First-principles data

Compound, Functional, Remark, Result
amorphous Zr75Al15Ta10 oxide, r²SCAN+rVV10, a learned potential made the glass, mass density ρ_m 5.530 g/cc; modulus of elasticity 137.565 GPa; average cation coordination number 6.201; mean bond length ⟨d⟩ 2.088 Å; formation energy -3.521 eV/atom
amorphous Nb17.5La15.5O67, r²SCAN+rVV10, a learned potential made the glass, dens. 5.46 g/cc
amorphous Si23.7B6.2Al3.6Li2.9O63.6, r²SCAN+rVV10, a learned potential made the glass, mass density ρ_m 2.241 g/cc; modulus of elasticity 62.401 GPa; average cation coordination number 3.817; mean bond length ⟨d⟩ 1.636 Å; formation energy -2.890 eV/atom
amorphous Si25.5La9.4O65.1, r²SCAN+rVV10, a learned potential made the glass, dens. 3.57 g/cc
amorphous Zn57Si22Sn21 oxide, r²SCAN+rVV10, a learned potential made the glass, mass density ρ_m 5.103 g/cc; modulus of elasticity 96.772 GPa; average cation coordination number 4.549; mean bond length ⟨d⟩ 1.939 Å; formation energy -2.001 eV/atom
amorphous Si17.6B10.9Ti6.7O64.9, r²SCAN+rVV10, a learned potential made the glass, dens. 2.37 g/cc
amorphous Si69Al20Zr11 oxynitride with 31% N, r²SCAN+rVV10, a learned potential made the glass, dens. 3.07 g/cc
amorphous Hf15Y9.3Zr6.8Sc4.6O64.3, r²SCAN+rVV10, a learned potential made the glass, mass density ρ_m 7.087 g/cc; modulus of elasticity 147.205 GPa; average cation coordination number 6.484; mean bond length ⟨d⟩ 2.170 Å; formation energy -3.774 eV/atom
"cobalt-iron-nickel-boron glass (62 at.% Co, 14 at.% Fe, 7 at.% Ni and 17 at.% B)", r²SCAN, a learned potential made the glass, dens. 8.27 g/cc
amorphous Bi41La30W19Te10 oxide, r²SCAN+rVV10, a learned potential made the glass, dens. 6.94 g/cc
amorphous Al17.2Zn14.6In11.2O57.1, r²SCAN+rVV10, a learned potential made the glass, dens. 5.01 g/cc
"tungsten-yttrium-zirconium-aluminum glass (51 at.% W, 20 at.% Y, 17 at.% Zr and 12 at.% Al)", r²SCAN, a learned potential made the glass, dens. 10.6 g/cc
amorphous Hf19.2Sc17O63.8, r²SCAN+rVV10, a learned potential made the glass, dens. 7.03 g/cc
amorphous Ta17Ge8.9Pb6.9O67.2, r²SCAN+rVV10, a learned potential made the glass, mass density ρ_m 6.894 g/cc; modulus of elasticity 66.169 GPa; average cation coordination number 5.325; mean bond length ⟨d⟩ 2.073 Å; formation energy -2.461 eV/atom
"iron-aluminum-boron-carbon glass (55 at.% Fe, 17 at.% Al, 19 at.% B and 9 at.% C)", r²SCAN, a learned potential made the glass, mass density ρ_m 6.159 g/cc; mean coordination number ⟨r⟩ 11.395; mean bond length ⟨d⟩ 2.433 Å; formation energy 0.051 eV/atom
amorphous In88Sn12 oxide, r²SCAN+rVV10, a learned potential made the glass, dens. 6.80 g/cc